First-principles data

Compound, Symmetry, Case, Functional, Remark, Electron effective mass [m0]
NaPbRhH6, F-43m, -, BEEF-vdW, -, 0.51
Ba2Ag2ZnO2Se2, I4/mmm, -, TASK, -, 0.21
rhombohedral magnesium oxide (MgO), "R3m, No. 160", -, DFT (PBEsol), -, 0.33
monoclinic CBr3F3Ge, "C2/m, No. 12", at a pressure of 3 GPa, r²SCAN+rVV10, -, 1.36
C5FeO5, C2/c, -2% biaxial strain in the (001) plane, HISS, -, 3.43
cubic ZnKRbS, "F-43m, No. 216", -, AM05, doubtful, 0.39
K2TlPO4, Imm2, -, HSE06 hybrid DFT, doubtful, 0.98
rhombohedral Cd2Pb3Se5, "R-3m, No. 166", "+2% strain along [11-20], no Poisson relaxation", r2SCAN meta-GGA, -, 0.20